Crystal; Space group; Method; Result
Li2UHf2Se6; C2/m; r²SCAN; "U 6d projected DOS at the Fermi level (states/eV per U atom) 0.58; U 5f projected DOS at the Fermi level (states/eV per U atom) 0.30; Hf 5d projected DOS at the Fermi level (states/eV per Hf atom) 0.87; Se 4p projected DOS at the Fermi level (states/eV per Se atom) 0.076"
hexagonal AsSc5Sn3; P6_3/mcm, no. 193; r²SCAN; "average Sc Bader charge 1.45 e; average Sn Bader charge -1.89 e; average As Bader charge -1.59 e"
rhombohedral BiCmTe3; R3m, no. 160; r²SCAN+rVV10 shifted to the HSE06 gap; "calculated absorption onset relative to the band gap 0.04 eV; direct-transition absorption onset at α = 10 × 10⁴ cm⁻¹ 1.65 eV; absorption coefficient at 589 nm from direct transitions 36 per μm; ideal PCE at 0.5 μm absorber thickness (direct transitions only) 32.4 %"
K6AlTe4Cl; P63mc; r²SCAN+rVV10; "E_above_hull 0.0 meV per atom; cohesive energy 3.10 eV per atom; density 3.16 g cm⁻³; formation energy with SOC -1.374 eV per atom"
monoclinic GaLa2Rh2; C2/c, no. 15; r²SCAN; worst-axis ρ0λ 35.5 ×10⁻¹⁶ Ω m²
NbNi2Zn; P4/mmm; r²SCAN; "wavelength of the reflectance dip 430 nm; dip reflectivity R_dip 44 %"
Zr3Ni4As4; Pm; r²SCAN; elastic modulus c46 -1.0 GPa
AgCuSe2; C2/m; r²SCAN; "average Ag Bader charge 0.37 e; average Cu Bader charge 0.52 e; average Se Bader charge -0.44 e"